First-principles data

We ran HSE06 hybrid DFT on the (100) surface of PdGeBi [C2/m] (8.8 Å thin film) (remark: doubtful: it includes the strain energy of another functional's geometry) and found that its surface energy γ is 0.5 J m-2.
When the (110) surface of CsKPdH2 [I4mm] (9.0 Å film) is calculated with DFT-LDA, the surface energy γ is 0.3 J m-2.
We ran PET-OMat-S (machine-learned potential) on the (100) surface of LaCo$_2$AsN [Cmcm] (3.7 Å thin film) and found that its surface energy γ is 1.2 J m-2.
When the (010) surface of Ta3TiC3Si [Cm] (7.6 Å film) is calculated with PET-OMat-S (machine-learned potential), the surface energy γ is 2.7 J m-2.
When the (110) surface of LaYAgAl [P4mm] (10.1 Å film) is calculated with DFT-LDA (remark: doubtful: it includes the strain energy of another functional's geometry), the surface energy γ is 1.1 J m-2.
We ran MACE-MPA-0 (machine-learned potential) on the (11-20) surface of Co-Cu compound Co$_3$Cu [R-3m] (4.9 Å thin film) and found that its surface energy γ is 2.2 J m-2.
We ran WC on the (11-20) surface of barium gold phosphide (Ba$_2$AuP) [R-3m] (18.5 Å thin film) (remark: doubtful: it includes the strain energy of another functional's geometry) and found that its surface energy γ is 0.6 J m-2.
When the (100) surface of GaB4As5 [Imm2] (5.2 Å film) is calculated with DFT (PBEsol), the surface energy γ is 1.2 J m-2.